Calculated properties

When Ag1 Ca1 Co1 Ge1 (space group No. 129) is calculated with DFT (r2SCAN), the modulus of the germanium nuclear quadrupole coupling e²Qq/h is 16.2 MHz and the maximum germanium nuclear quadrupole resonance (NQR) frequency is 2.70 MHz.

When Cr1 Mn2 Zn1 (space group No. 123) is calculated with DFT (r2SCAN), the modulus of the manganese nuclear quadrupole coupling e²Qq/h is 6.39 MHz, the maximum manganese nuclear quadrupole resonance (NQR) frequency is 1.92 MHz, the EFG V_zz (Zn) is -0.20 ×10²¹ V/m², the (V_xx − V_yy)/V_zz at the Zn site is 0.00, the modulus of the zinc nuclear quadrupole coupling e²Qq/h is 0.583 MHz and the maximum zinc nuclear quadrupole resonance (NQR) frequency is 0.175 MHz.